DFT results

## clean Ru(0001) surface, band of the antisymmetric C-H stretch of CH2 bonded to O and Ru (one mode per cell) at the reacting site after the step OMe* → H2C=O* + H* (earlier: OMe is adsorbed alone), 1.0 nm² surface cell
rev-vdW-DF2 results
remark: not checked against measurements; the product may have lower forms
IR intensity per cell from the dynamic dipole normal to the surface: 0.0 km/mol